Calculated properties

We ran HSE06 on r2SCAN geometries on an O atom (bonded to 2 In, 1 Ga and 1 Zn at 1.94 to 2.19 Å) in a-InGaZnO<sub>4</sub> (cooling rate 270 K/ps) (defect-free, quenched sample 5) (remark: such values missed their lab check; a learned potential made the glass) and found that its quadrupole coupling C_Q of ¹⁷O is 0.94 MHz.